Simulation summary

Cs₂RbInP₂ (Ibam), rubidium antisite on the cesium site, in the growth limit that most favours this defect by r2SCAN+rVV10 with HSE06 band edges => formation energy in the +2 charge state with the Fermi level at the valence band maximum 0.72 eV, formation energy in the 0 charge state with the Fermi level at the valence band maximum 0.05 eV, formation energy in the -1 charge state with the Fermi level at the valence band maximum 2.21 eV
perovskite YGaO₃ (Pnma), gallium vacancy defect, in the growth limit that most favours this defect by r2SCAN with HSE06 band edges (remark: further charges may be stable) => formation energy in the +1 charge state with the Fermi level at the valence band maximum 3.95 eV, formation energy in the -1 charge state with the Fermi level at the valence band maximum 7.14 eV, formation energy in the -2 charge state with the Fermi level at the valence band maximum 8.26 eV, formation energy in the -3 charge state with the Fermi level at the valence band maximum 10.04 eV
InGa2Te3 (C2/m), Sb on Te's site, site 4i at 0.16 0 0.69, in the growth that favours it most by r2SCAN+rVV10 with HSE06 band edges => formation energy in the 0 charge state with the Fermi level at the valence band maximum 0.92 eV, formation energy in the -1 charge state with the Fermi level at the valence band maximum 1.07 eV
Cu2HgSiTe3Se (Cm), Te vacancy, site 2a at 0.64 0 0.21, in the growth that favours it most by r2SCAN+rVV10 with HSE06 band edges (remark: further charges may be stable) => formation energy in the -1 charge state with the Fermi level at the valence band maximum 2.06 eV, formation energy in the -2 charge state with the Fermi level at the valence band maximum 3.07 eV